## Tm2Te5 (space group Cmcm)
r²SCAN+rVV10 results
first-neighbor distance r(Te–Te): 3.06 Å
dNN(Tm–Te): 3.07 Å

## Mg3Zr12Ti (space group P4/mmm)
DFT-r2SCAN results
dNN(Zr–Ti): 3.11 Å
first-neighbor distance r(Zr–Zr): 3.11 Å
dNN(Mg–Zr): 3.16 Å

## ordered Sc2In0.5Ga0.5N (space group P-6m2)
DFT-r2SCAN results
dNN(Sc–N): 2.22 Å
dNN(Sc–Ga): 2.93 Å
dNN(Sc–In): 3.14 Å

## RbInP2Se7 (space group C2)
r²SCAN+rVV10 results
dNN(P–Se): 2.18 Å
dNN(In–Se): 2.73 Å
dNN(Rb–Se): 3.43 Å

## Fr2P2S6 (space group Immm)
r²SCAN+rVV10 results
dNN(P–S): 1.97 Å
dNN(Fr–S): 3.67 Å

## KMo2(P2O7)2 (space group P-1)
r²SCAN+U results
dNN(P–O): 1.49 Å
dNN(Mo–O): 1.99 Å
dNN(K–O): 2.61 Å

## K2Eu(CO3)2 (space group R-3m)
DFT-r2SCAN results
dNN(C–O): 1.29 Å
dNN(Eu–O): 2.46 Å
dNN(K–O): 2.87 Å

## C12H22Cl2CoN2O12 (space group P-1)
r²SCAN+U+rVV10 results
dNN(H–O): 0.98 Å
dNN(H–C): 1.08 Å
dNN(C–O): 1.25 Å
dNN(N–C): 1.32 Å
first-neighbor distance r(C–C): 1.38 Å
dNN(C–Cl): 1.73 Å

## TiV2W (space group P4/mmm)
DFT-r2SCAN results
dNN(Ti–V): 2.68 Å
dNN(V–W): 2.68 Å

## GaAlSb2 (space group I-42d)
r²SCAN+rVV10 results
dNN(Ga–Sb): 2.65 Å
dNN(Al–Sb): 2.66 Å

## NaAg2LuF8 (space group I422)
DFT-r2SCAN results
dNN(Ag–F): 2.10 Å
dNN(Lu–F): 2.24 Å
dNN(Na–F): 2.40 Å

## V2Fe3Ru3 (space group R3m)
DFT-r2SCAN results
first-neighbor distance r(Fe–Fe): 2.52 Å
dNN(Fe–Ru): 2.52 Å
dNN(V–Ru): 2.53 Å
dNN(V–Fe): 2.54 Å